{"compound": "interstitial hydrogen in amorphous indium gallium zinc oxide (In:Ga:Zn = 4:1:1)", "system": "charge +1, hydroxyl O bonded to In at 2.09 and 2.19 Å, next O at 1.97 Å from H", "method": "r²SCAN", "remark": "a learned potential made the glass; this method's wavenumbers just missed their lab check", "harmonic O-H stretching frequency [cm-1]": 3512, "d(O–H) [Å]": 0.976, "Bader atomic charge of H [e]": 0.60}
{"compound": "interstitial hydrogen in amorphous indium tin zinc oxide (In:Sn:Zn = 3:1:2)", "system": "charge state q = +1, hydroxyl with r(O–Zn) = 2.08, 2.09 Å, r(O–In) = 2.17 Å and r(H···O) = 1.67 Å to the next O", "method": "r²SCAN", "remark": "a learned potential made the glass; this method's wavenumbers just missed their lab check", "harmonic O-H stretching frequency [cm-1]": 2859, "d(O–H) [Å]": 1.010, "Bader atomic charge of H [e]": 0.62}
{"compound": "amorphous indium silicon oxide (In:Si = 14:1 in atomic ratio) with interstitial hydrogen", "system": "charge -1, hydroxyl O bonded to In at 2.13, 2.23 and 2.48 Å, next O at 1.91 Å from H", "method": "r²SCAN", "remark": "a learned potential made the glass; this method's wavenumbers just missed their lab check", "harmonic O-H stretching frequency [cm-1]": 3405, "d(O–H) [Å]": 0.981, "Bader atomic charge of H [e]": 0.59}
{"compound": "interstitial H in amorphous Ga-Sn oxide (Ga:Sn = 1:1)", "system": "charge +1, as a hydroxyl whose O is bonded to Ga at 1.92 Å, Ga at 1.93 Å, with the next O 1.7 Å from H", "method": "r²SCAN", "remark": "a learned potential made the glass; this method's wavenumbers just missed their lab check", "harmonic O-H stretching frequency [cm-1]": 3473, "d(O–H) [Å]": 0.978, "Bader atomic charge of H [e]": 0.62}
{"compound": "interstitial H in amorphous In-Al-Zn oxide (In:Al:Zn = 3:1:2)", "system": "charge -1, as a hydroxyl whose O is bonded to Zn at 2.04 Å, In at 2.31 Å, In at 2.43 Å, with the next O 1.91 Å from H", "method": "r²SCAN", "remark": "a learned potential made the glass; this method's wavenumbers just missed their lab check", "harmonic O-H stretching frequency [cm-1]": 3578, "d(O–H) [Å]": 0.971, "Bader atomic charge of H [e]": 0.55}